Calculated properties

With DFT (r2SCAN), we obtain for a neutral Hf antisite on the Sb site in Hf6VSb2 (space group P31m) (calculated in a cell of 27 atoms) a DOS within ~0.4 eV of E_F of 0.813 states/eV per atom.
With DFT-PBEsol, we obtain for a neutral Zn antisite on the Te site in La5Zn2Te (space group I4/mcm) (calculated in a cell of 32 atoms) a DOS within ~0.4 eV of E_F of 1.209 states/eV per atom.
Calculations on a neutral Sc antisite on the Cu site in ScCu4P2 (space group P42/mnm) (calculated in a cell of 28 atoms) with GAM yield a DOS within ~0.4 eV of E_F of 0.287 states/eV per atom.
With optB88-vdW, we obtain for In substituting for Ge in BaMgAgGe2 (space group I-4m2) (1 in 18) a DOS within ~0.4 eV of E_F of 0.278 states/eV per atom.
Calculations on Pb4S7O (space group R3) with OFR2 yield a DOS within ~0.4 eV of E_F of 0.487 states/eV per atom.
Calculations on a neutral La vacancy defect (7-fold site) in La2NiS (space group Cmcm) (calculated in a cell of 32 atoms) with rev-vdW-DF2 yield a DOS within ~0.4 eV of E_F of 0.683 states/eV per atom.
Calculations on La4CuO7 (space group C2/m) with HSE12s yield a DOS within ~0.4 eV of E_F of 0.044 states/eV per atom.
With r²SCAN+SOC, we obtain for Ti6N (space group C2/m) a DOS within ~0.4 eV of E_F of 0.824 states/eV per atom.
With DFT-PBEsol, we obtain for a neutral Se vacancy defect (next to 1 In and 3 Ti) in CuTi4InSe8 (space group I-4m2) (calculated in a cell of 28 atoms) a DOS within ~0.4 eV of E_F of 0.664 states/eV per atom, a spin polarisation of the electronic states near the Fermi level of 1.80 %, a total magnetic moment per cell of 0.451 Bohr magnetons and a largest local spin magnetic moment μ_spin of 0.549 Bohr magnetons.
With hybrid DFT (HSE06), we obtain for C replacing N (site 2 of 4) in Hf3Zr5N8 (space group P-1) (site fraction 1/16) a DOS within ~0.4 eV of E_F of 0.257 states/eV per atom.
Calculations on Si replacing In (14-fold site) in Ca4MgIn3 (space group R-3m) (site fraction 1/12) with DFT (r2SCAN) yield a DOS within ~0.4 eV of E_F of 0.436 states/eV per atom.
With DFT (r2SCAN), we obtain for Ag2Cu (space group C2/m) a DOS within ~0.4 eV of E_F of 0.281 states/eV per atom.
Calculations on IrCo2Ga (space group F-43m) with mBEEF yield a DOS within ~0.4 eV of E_F of 0.674 states/eV per atom, a spin polarisation of the electronic states near the Fermi level of -52.67 % and a largest local spin magnetic moment μ_spin of 1.900 Bohr magnetons.
With r²SCAN+SOC, we obtain for a neutral Zr interstitial in HfZr2Cu (space group P4/mmm) (32-atom cell) a DOS within ~0.4 eV of E_F of 0.940 states/eV per atom.
Calculations on Si replacing As in NiAs-type AlAs (space group P63/mmc) (site fraction 1/36) with DFT (r2SCAN) yield a DOS within ~0.4 eV of E_F of 0.212 states/eV per atom.
Calculations on a neutral Pt antisite on the Ru site in HfRuPtSi2 (space group I-4m2) (calculated in a cell of 45 atoms) with hybrid DFT (HSE06) yield a DOS within ~0.4 eV of E_F of 0.276 states/eV per atom.